Within r2SCAN, Co3Ge (Fm-3m) is found to have a bulk modulus K of 199 GPa.

Within r²SCAN+rVV10, GeMn$_2$Se$_6$Ta (#149) is found to have a ΔH$_f$ of -0.66 eV per atom.